Computed values

formula, symmetry, case, method, volume per atom [Å³ per atom]
orthorhombic AuS₂Cl, #20, -0.5% uniaxial strain along [100], HSE06+D3, 25